| Compound | Space group | Method | Result |
|---|---|---|---|
| W5V6Nb | Immm | DFT (r2SCAN) | Re(ε) at 633 nm 3.0; imaginary permittivity ε″ at 633 nm 25 |
| Pt3NiFe2 | Cmmm | DFT (r2SCAN) | reflectance at 450 nm 64 %; reflectance at 550 nm 62 %; reflectance at 633 nm 62 %; reflectance at 650 nm 62 % |
| In2La2BaS7 | Pbam | DFT (r2SCAN) | elastic tensor component C11 89.8 GPa; elastic tensor component C12 32.9 GPa; elastic tensor component C13 39.3 GPa; elastic tensor component C22 88.5 GPa; elastic tensor component C23 38.0 GPa; elastic tensor component C33 119 GPa |
| Nb2PdPt6 | C2/m | DFT (r2SCAN) | wavelength of the dip in R(λ) 550 nm; R_min at the reflectivity dip 58 % |